| compound | case | theory | remark | result |
|---|---|---|---|---|
| a-In–Ga–Zn–O with cation ratio In:Ga:Zn = 1:1:2 | O atom (bonded to 1 In and 2 Ga; 2.93 Å from the defect) at an O vacancy (charge +2; the missing O was bonded to 1 Ga and 3 Zn; nearest metals Zn at 2.2 Å, Zn at 2.3 Å, Zn at 2.3 Å, Ga at 2.7 Å and Zn at 3.2 Å) | r2SCAN meta-GGA | not checked against measurements; a learned potential made the glass; without the cell's charged background, about 0.2 eV higher per unit of positive charge; with the core hole its sign may differ | O 1s BE shift (initial state only) vs. mean O BE of the defect-free film 0.78 eV; change in the atom's initial-state O 1s binding energy on introducing the defect 0.53 eV |
| (101)-oriented alpha-cristobalite SiO2 with 4.9 Q3 Si-OH surface sites per nm² | band of the bend of OH bonded to Si (mixed with the motion of the slab's own bonds; Si-O stretch of OH bonded to Si; the lower in wavenumber of 2 such; 2 modes per cell) at the reacting site before the step O-HfCl3* + HCOOH → O-HfCl2(O2CH)* + HCl (earlier: HfCl4 binds at O-H and loses Cl as HCl), 1.6 nm² cell | rev-vdW-DF2 | not checked against measurements; less sure, as it couples to atoms that were held | IR intensity per cell with the field normal to the surface 100 km/mol |